Calculated properties

| Formula | Space group | Case | Functional | Remark | Result |
|---|---|---|---|---|---|
| amorphous In-Zn oxide (In:Zn = 1:1) | - | O atom (bonded to 2 In and 2 Zn; 3.13 Å from the defect) at interstitial H (charge -1; as H on metal; nearest metals Zn at 1.7 Å, In at 1.9 Å, Zn at 2.9 Å, Zn at 3.3 Å and Zn at 3.4 Å) | LAK on r2SCAN geometries | such values missed their lab check; a learned potential made the glass; usually not the lowest form at this charge; includes a lasting rearrangement of the glass | ¹⁷O quadrupolar coupling constant C_Q -2.40 MHz |
| Ga dangling bond with three N back-bonds plus an added H atom near the interface between SiO2 and the polar faces of Al0.25Ga0.75N | - | 0.6 Å into the Al0.25Ga0.75N from interface 1, the metal face, (0001), of Al0.25Ga0.75N against SiO2 | r²SCAN | one site in one model; a lower structure may be missing; not checked against measurements | passivation reaction energy Er (products minus reactants) using H2 molecules as the reference, with the Fermi level halfway between the Al0.25Ga0.75N band edges -0.12 eV |
| amorphous phase of La2Si2O7 | - | reaction Si-O + H2 → Si-H + H-O of one molecule with one Si-O bond, lowest found in a search over such bonds | r2SCAN+rVV10 | this method missed its lab check on reaction energies; a learned potential made the glass; the search is unsure in glasses with a metal | product-state energy with the free molecule plus empty glass as the zero of energy (negative = more stable) 0.36 eV |
| wurtzite AlN with Zn on 25% of the cation sites and Ge on 25% of the cation sites | - | stress-free, one quasi-random Al24Zn12Ge12N48 cell, uniform polarization reversal through the layered hexagonal structure | r2SCAN+rVV10 | - | average volume per cation in the transition-state structure 20.84 Å3; axial ratio c/a at the transition state 1.332; calculated band gap (at the transition state) 1.0 eV |
| near-interface Ga vacancy in a pseudomorphic Al0.5Ga0.5N/GaN(0001) heterostructure | - | 4.1 Å into the Al0.5Ga0.5N from interface 1, the Ga face, (0001), of GaN against Al0.5Ga0.5N, at a site bonded to 4 N | HISS | one site in one model; a metastable level in HSE06; the defect moves or rebonds away from this site; the same calculation in HSE06 missed its lab check | trap energy ET − EV for the +3/+2 transition, with respect to the GaN valence band 1.37 eV |
| amorphous In-Zn-O with In:Zn = 1:5 | - | H atom (neighbours Zn at 1.69 Å (which has 3 O), Zn at 1.72 Å (3 O); nearest O at 2.46 and 2.69 Å; H at 1.53 Å) at two interstitial H from a split H2 (charge 0; as one H on metal and a hydroxyl; the metals nearest to either H are Zn at 1.7 Å, Zn at 1.7 Å, Zn at 2.3 Å, Zn at 2.4 Å and Zn at 2.6 Å) | r²SCAN | such values missed their lab check, which had only other elements; a learned potential made the glass; the sign means little, as η is near 1 | C_Q(²H) -0.046 MHz; ηQ 0.92 |
| aqueous conversion of [Hg(CH2N5)(OH)(H2O)2] (seesaw, singlet, ligand bound by 1 ring N) to [Hg(CH2N5)(OH)(H2O)] (T-shaped, singlet, ligand bound by 1 ring N) | - | balanced by liquid water; ligand, in any protonation state: 5-aminotetrazolate | ωB97M-V/SMD//B3LYP-D4 with 12 explicit outer waters and a learned potential's vibrations | not checked against measurements; unsure by about 10 kJ/mol | standard Gibbs energy change at 25 °C 0.0 kJ/mol |
| (2×1)-reconstructed Si0.5Ge0.5(100) with each dimer atom capped by a single H | - | Al atom (in C6H18AlN3; bonded to 3 N, and to Ge of the surface) of reacted Al(NMe2)3 (inserted into a surface Ge-Si bond), coverage 0.82 per nm² | HSE06 ΔSCF on r2SCAN+rVV10 geometries | its lab check passed, but had no case like this; one random arrangement of the alloy; its calibration, in a metal, may not carry over; other products may be lower | Al 2p3/2 core-level binding energy (CLBE, from the surface's pre-adsorption vacuum level, aligned to one measured peak) 77.59 eV |
| uncovered (100) face of copper | - | Mo atom (bonded to 2 O and 2 Cl, and to Cu of the surface) of intact adsorbed MoO2Cl2, coverage 0.99 per nm² | r2SCAN on r2SCAN+rVV10 geometries | at best metastable, as a reacted form is lower | ground-state Bader charge of Mo 1.95 e; Bader charge on Mo in the core-hole state, including the charge of the hole 1.52 e; change in adsorbate Bader electron population from the ground state to the core-hole state (overestimates electron transfer) 1.16 |
| reaction CN* → C* + N* on Si-terminated HfSi(210) (axes b < c < a) | - | - | RPBE//rev-vdW-DF2 | not checked against measurements; the surface itself rearranges | ΔrE for separately adsorbed species -0.07 eV |
| clean (-111) face of HfO2 in the monoclinic phase | - | C atom (bonded to 3 H and Al) of intact adsorbed AlMe2(OiPr), coverage 0.76 per nm² | HSE06 ΔSCF on r2SCAN+rVV10 geometries | its lab check passed, but had no case like this | C 1s core-level binding energy (CLBE, from the surface's pre-adsorption vacuum level, aligned to one measured peak) 288.54 eV |
| bare monoclinic WO3(001) | - | etch step SOCl2(g) → 2 Cl (each on 1 W) + SO (on 1 O) (SOCl2 breaking its S-Cl bond), 1.08 nm² cell | ωB97M-V//r2SCAN+rVV10 | not checked against measurements | adsorption energy of the reactant in the initial state, negative when bound -0.66 eV; reaction energy with the separated reactants as the zero of energy -0.46 eV |
| GeO2-covered Ge(001) | - | O atom (bonded to 2 Ge at 1.72 to 1.73 Å with an angle of 158°; 3.6 Å from the defect's centre; 2.9 Å into the amorphous GeO2 from the interface) at a Ge dangling bond (backed by two Ge and one O) with added F (charge 0; 0.1 Å into the Ge from the interface) in a stack | HSE06 ΔSCF | atoms' shifts narrowly missed their lab check; one small model of the interface | O 1s BE shift vs. the same atom without the defect -0.15 eV |
| amorphous InGaZnO4 with a surface OH density of 6.9 nm⁻² | - | band of the Si-H stretch of SiH2 bonded to two O (2 modes per cell) at the reacting site after the step O-SiH2(NHtBu)* + H2O → O-SiH2(OH)* + tBuNH2 (earlier: SiH2(NHtBu)2 binds at O-H and loses NHtBu as tBuNH2), 1.2 nm² cell | GGA-PBEsol | not checked against measurements; one small patch, and a learned potential made the glass; the product may have lower forms | IR intensity per cell with the field normal to the surface 23 km/mol |
| elementary step (CH3)2NNH2* → N(CH3)2* + NH2* on Mo(110) at an O precoverage of 10.7 nm⁻² | - | 1.12 nm² cell | harmonic transition-state theory on RPBE//rev-vdW-DF2 | the layer has a lower arrangement that the search missed; any barrier to entering the layer is left out | log10 γ (reaction probability per gas-phase collision with the surface, no blocking by the layer, 300 °C) -7.2 |
| rock-salt MgO with 1 Nb and 3 Li on Mg sites in a 16-formula-unit supercell | - | lowest arrangement found, stress-free, space group Fmm2, pseudocubic axes a ≤ b ≤ c | DFT-LDA | the same calculation in r2SCAN+rVV10 missed its lab check | soft-mode wavenumber along a 302 cm⁻¹; frequency of the b-polarised soft phonon 232 cm⁻¹; frequency of the soft mode polarized along c 232 cm⁻¹; fractional soft-mode contribution to ε_ion along a 0.15; ratio of the soft-mode dielectric strength to the ionic permittivity along b 0.13; ratio of the soft-mode dielectric strength to the ionic permittivity along c 0.13 |
| wurtzite aluminum nitride | - | Hf on the Al site adjacent to a N interstitial, charge -2 | r²SCAN | - | QTAIM charge of a single N atom 1.1 Å away from the defect centre -2.25 e; mean Bader charge per atom for 2 N atoms lying 1.9 Å from the defect center -2.16 e; mean Bader charge per atom for 2 Al atoms lying 2.2 Å from the defect center 2.42 e; mean Bader charge per atom for 2 Al atoms lying 2.3 Å from the defect center 2.42 e; QTAIM charge of a single N atom 2.6 Å away from the defect centre -2.37 e; mean Bader charge per atom for 2 N atoms lying 2.9 Å from the defect center -2.24 e |
| rhombohedral perovskite lanthanum aluminate | - | Ca on the La site, net spin 1 μB at charge 0 and 0 μB at charge -1 | HISS + one-dimensional multiphonon theory with HSE06 coupling | from an extrapolated curve; near or past the s-wave limit, so it only shows fast capture; such values missed their lab check badly, and real capture can be far faster | hole capture cross section by direct multiphonon emission at 300 K for the defect in charge state -1 2.4e-14 cm² |
| GaMe3 adsorbed on fluorinated rutile GeO2(110), with 5.6 terminal F and 5.6 bridging F per nm² | - | coverage 0.93 per nm², intact | rev-vdW-DF2//r2SCAN+rVV10 | not checked against measurements; the gap nearly closes, so it's sensitive to the cell and method; depends on the slab's thickness | binding energy to the surface (negative if bound) -0.65 eV |
| bare wurtzite ZnO(10-10) | - | ordered monolayer of the carboxylic acid C9H18O2 (R-COOH → RCOO* + H*, R = octyl, H* on a surface anion), 4.47 molecules per nm², 3 per cell | rev-vdW-DF2 | not checked against measurements | reaction energy per molecule relative to the uncoated surface and gas-phase molecules (negative = favorable) -2.54 eV; ΔE_rxn per unit area (vs uncoated surface + gas, negative if exothermic) -11.4 eV/nm² |
| β-Ga2O3 | C2/m | Al on Ga's site next to Mg on Ga's site, charge 0, spin 1/2, on the Ga site with 6 O at a mean 2.00 Å and the Ga site with 6 O at a mean 2.00 Å, about C1 symmetry, nucleus: Ga with 4 O at 1.81 to 1.93 Å, 1.93 Å from the atom with the most spin | PBEsol on HSE06 geometries | - | ⁶⁹Ga quadrupolar coupling constant CQ 26.2 MHz; N↑ − N↓ in the atom's Voronoi cell -0.003 electrons |
| amorphous In-Ga-O with In:Ga = 1:5 | - | Ga atom (bonded to 4 O; 3.26 Å from the defect) at an O vacancy holding one H (charge -1; as H on metal; the missing O was bonded to 1 In and 2 Ga; nearest metals In at 1.8 Å, Ga at 2.0 Å, Ga at 2.2 Å, Ga at 3.3 Å and Ga at 3.5 Å) | r²SCAN | such values missed their lab check; a learned potential made the glass; metals trap two of the electrons, and in HSE06 such forms are almost never as stable as charge +1 | NQCC C_Q for Ga-71 -19.7 MHz; ηQ 0.64 |
| interstitial H near the SiO2/4H-SiC interfaces on both polar faces (model 3) | - | 3.1 Å into the amorphous SiO2 from interface 1, the Si face, (0001), of 4H-SiC against SiO2, bonded to 1 O at charge +1, bonded to 1 Si at charge -1 | r²SCAN | one site in one model; its depth differs with its charge; the same calculation in HSE06 missed its lab check | thermodynamic charge-state transition energy (+1/-1) measured from the valence band top of 4H-SiC 1.48 eV |
| Ti (titanium) | P63/mmc | free-standing 1.16 nm diameter [2-1-10] nanowire, 18 atoms per repeat | r²SCAN | partly reconstructed from the ideal cut; a lower magnetic state may have been missed; magnetic here, unlike the bulk, perhaps spuriously | max. site magnetic moment 1.26 Bohr magnetons; lowest site magnetic moment (largest moment taken as positive) -1.17 Bohr magnetons; signed sum of atomic magnetic moments in the 18-atom cell 3.73 Bohr magnetons |
| aqueous oxidation of the Si-As bond of SiF3-AsH2 (a cluster model of arsenic-doped silicon) by peracetic acid | - | 3 further explicit waters, etchant at 1 mol/L, multistep oxidation | B3LYP-D4/C-PCM | this method missed its lab check | Gibbs energy change at 25 °C on going from the structure at the foot of the ωB97M-V barrier to the one at its top 38.7 kJ/mol |
| amorphous phase of In-Ga-Zn-O with 1:2:1 cation stoichiometry | - | nearest metal to an H on metal at an O vacancy holding two H (charge +2) | LAK on r2SCAN geometries | such values missed their lab check; a learned potential made the glass; some sites include a lasting rearrangement of the glass | gallium-71 quadrupolar coupling magnitude C_Q averaged across 4 sites where the atom is gallium 18.1 MHz; minimum magnitude of C_Q(⁷¹Ga) over 4 such Ga sites 9.4 MHz; largest absolute ⁷¹Ga NQCC (C_Q) across 4 sites where that atom is Ga 27.9 MHz; 1σ spread in the absolute ⁷¹Ga quadrupole coupling constant C_Q across 4 sites where the atom is Ga 8.9 MHz |
| bare bixbyite In2O3(111) | - | etch step *OH + *OH → *O + H2O(g) (H2O forming from OH and a neighbouring OH; once the site has reacted with 2 HBr), 1.78 nm² cell | rev-vdW-DF2//r2SCAN+rVV10 | not checked against measurements; a better way to the gas may need less; the product is barely a minimum | E_des of the gaseous product 1.12 eV |
| substitutional scandium (Sc_Hf) near the interface in an amorphous HfO2-on-SiO2 stack, both layers amorphous | - | 0.0 Å into the amorphous HfO2 from interface 2, at a site bonded to 7 O | HSE | one site in one model; involves a charge at which the stack's own anions bond to each other; this method missed its lab check | effective electron correlation energy, U_eff, of the defect in charge state 0 -0.28 eV |
| clean Co(0001) single-crystal surface | - | ordered monolayer of the sulfonic acid C6H6O3S (R-SO3H → RSO3* + ½ H2, R = phenyl), 4.76 molecules per nm², 2 per cell | rev-vdW-DF2 | this kind of calculation missed its lab check; such tilts were far too large | average chain tilt angle with respect to the surface normal 1 ° |
| Be-Sn codoped zincblende GaN with 4.17% and 4.17% of the cations replaced, respectively | - | stress-free, one quasi-random Ga44Be2Sn2N48 cell | r²SCAN | not checked against measurements | a-axis length 4.498 Å |
| amorphous phase of In-Ga-Zn-O with 2:3:1 cation stoichiometry | - | O atom (bonded to 2 Ga; 2.88 Å from the defect) at an O vacancy holding one H (charge +1; as H on metal; the missing O was bonded to 2 In, 1 Ga and 1 Zn; nearest metals Ga at 2.1 Å, In at 2.2 Å, Zn at 2.3 Å, In at 2.9 Å and Ga at 3.5 Å) | LAK on r2SCAN geometries | such values missed their lab check; a learned potential made the glass | ¹⁷O quadrupolar coupling constant C_Q -4.58 MHz |
| ordered Hf0.5Zr0.5O2 | Pc | C on the O site adjacent to Y on the Hf site, an ordered alloy, in its lowest form at each charge | HSE | a charge isn't stable at this strain; not checked against measurements | strain-induced shift in formation energy under +2% in-plane biaxial strain on (001), q = -1, EF = E_VBM -139 meV |